Formula	Case	Functional	Remark	V_2 − V_1 (mean electrostatic potential at each layer's atoms, layers numbered from the bottom) [mV]	V_3 − V_2 (mean electrostatic potential at each layer's atoms, layers numbered from the bottom) [mV]	V_4 − V_3 (mean electrostatic potential at each layer's atoms, layers numbered from the bottom) [mV]	V_5 − V_4 (mean electrostatic potential at each layer's atoms, layers numbered from the bottom) [mV]
multilayer WS2 (layers: 5, stacking: AbA BcB AbA CaC AbA)	site order: bottom to top, uppercase = anion	rev-vdW-DF2 with spin-orbit coupling	not checked against measurements	-50.7	59.8	60.1	-68.0